Compound & Space group & Functional & Result \\
\hline
orthorhombic La2C2As & Cmmm, orthorhombic & r2SCAN & density ρ 5.47 g/cc; formation energy with respect to competing phases 73 meV per atom; cohesion energy 6.05 eV atom⁻¹; D(E_F) 0.28 per eV per atom \\
LaMn2Ni3 & Cmmm & r2SCAN & density ρ 7.50 g/cc; formation energy with respect to competing phases 67 meV per atom; cohesion energy 4.27 eV atom⁻¹; D(E_F) 0.60 per eV per atom \\
monoclinic ScAlHf3MoN6 & C2, monoclinic & r2SCAN & density ρ 10.10 g/cc; formation energy with respect to competing phases 126 meV per atom; cohesion energy 6.70 eV atom⁻¹; D(E_F) 0.02 per eV per atom \\
hexagonal Mg2InN & P63/mmc, hexagonal & r2SCAN & density ρ 4.10 g/cc; formation energy with respect to competing phases 109 meV per atom; cohesion energy 3.16 eV atom⁻¹; D(E_F) 0.24 per eV per atom \\
tetragonal CaYNiGa3 & P-4m2, tetragonal & PBEsol & density ρ 5.52 g/cc; formation energy with respect to competing phases 20 meV per atom; D(E_F) 0.57 per eV per atom \\
triclinic AlSF7 & P-1, triclinic & r2SCAN+rVV10 & density ρ 2.71 g/cc; formation energy with respect to competing phases 53 meV per atom; cohesion energy 4.12 eV atom⁻¹ \\
triclinic H2BPO5 & P1, triclinic & r2SCAN+D4 & density ρ 2.39 g/cc; formation energy with respect to competing phases 13 meV per atom \\
trigonal Sc9Sb3N8 & P3m1, trigonal & r2SCAN & density ρ 4.63 g/cc; formation energy with respect to competing phases 63 meV per atom; cohesion energy 5.90 eV atom⁻¹; D(E_F) 0.18 per eV per atom \\
Nb8AlSb5 & I422 & r2SCAN & density ρ 8.10 g/cc; formation energy with respect to competing phases 96 meV per atom; cohesion energy 5.13 eV atom⁻¹; D(E_F) 0.67 per eV per atom \\
kotoite-type Cd3(BO3)2 & - & r2SCAN & density ρ 5.82 g/cc; formation energy with respect to competing phases -10 meV per atom; cohesion energy 4.86 eV atom⁻¹ \\
rhombohedral Mg3GeTe & R-3m, rhombohedral & r2SCAN+rVV10 & density ρ 3.50 g/cc; formation energy with respect to competing phases 35 meV per atom; cohesion energy 2.99 eV atom⁻¹ \\
monoclinic Al7O9N & C2/m, monoclinic & SCAN & density ρ 3.46 g/cc \\